Computed values

* AuCa3N (Pm-3m), structure optimized with r2SCAN: r2SCAN + Boltzmann transport with a constant mean free path (remark: this method missed its lab check; the mean Hall coefficient's sign depends on the scattering that is assumed; the bands' parts of the mean Hall coefficient nearly cancel, so unequal scattering could change even its sign) ordinary low-field Hall coefficient RH at 295 K (negative for electrons) -1.38 ×10⁻¹⁰ m³/C
* boron phosphide (F-43m), hexagonal stacking band of 4 layers on (111), two-interface total: LDA on r2SCAN geometries (remark: not checked against measurements) planar fault energy 122 mJ/m²
* Cu(111) (clean surface), ordered monolayer of the carboxylic acid C12H24O2 (R-COOH → RCOO* + ½ H2, R = undecyl), 2-molecule cell, 5.21 molecules/nm²: optB88-vdW on rev-vdW-DF2 geometries (remark: this kind of calculation missed its lab check; such changes were mostly too negative; noisy by about 0.05 eV) ΔΦ -0.96 eV
* dissociative ionization of gaseous TaClBr4 into TaClBr3 + Br⁺ + 2 e⁻ by electron impact: r2SCAN-D4//ωB97X-D3(BJ) (remark: not checked against measurements) thermochemical threshold at 0 K 14.84 eV
* Mn at the coincidence boundary between Cu (001) and TiN (001), one impurity atom per 0.83 nm², near-coincidence match of 13:9 surface cells, in-plane rotation 33.7°, misfit accommodated by straining TiN 1.5% and 1.5%: r2SCAN meta-GGA (remark: this method missed its lab check; an idealized interface, with no sites tried inside the TiN) Δ(2γ_int) per solute atom in the Rice-Wang model, solute on the TiN fracture surface (negative = embrittling) 2.32 eV, shift in the work of separation per unit interface area due to segregation, for cleavage leaving the solute on TiN 0.45 J/m²
* gaseous Ru(CO)4(OH2)⁺, cation of: aquatetracarbonylruthenium: ωB97M-V//ωB97X-D3(BJ) 2S+1 (ground state) 2
* amorphous Al2O3 with 7.2×10¹⁴ OH/cm², bis(ethylcyclopentadienyl)ruthenium adsorbed on a full inhibitor layer of (dimethylamino)trimethylsilane (bound by SiMe3(NMe2) + H* → SiC3H9* + C2H7N; 2.7 per nm²), cell footprint 1.11 nm², gas pressure set to 10 Pa: transition-state theory on HSE06-D3(BJ)//r2SCAN+rVV10 (remark: not checked against measurements; one patch of a glass that a learned potential made; the slab has a lower form; with estimated vibrations) log10 of the fractional coverage of physisorbed or chemisorbed intact molecules in equilibrium with the gas at 250 °C, not counting reactions -7.0
* a Si dangling bond (backed by two O and one Ge) near the interface of SiO2 on Ge(001), 1.1 Å into the amorphous SiO2 from interface 2, total charge 0, reaction: Si-H → bare Si + H in a nearby bond: r2SCAN + transition-state theory with a kT/h prefactor (remark: one path at one site in one model; a route with other bond changes is lower; the same calculation in HSE06 missed its lab check) log₁₀ of the forward reaction rate (s⁻¹) including zero-point energy at 125 °C -27.8, log₁₀ of the forward reaction rate (s⁻¹) including zero-point energy at 400 °C -10.9, base-10 logarithm of the reverse rate constant (s⁻¹) including zero-point energy at 125 °C 1.6, base-10 logarithm of the reverse rate constant (s⁻¹) including zero-point energy at 400 °C 6.4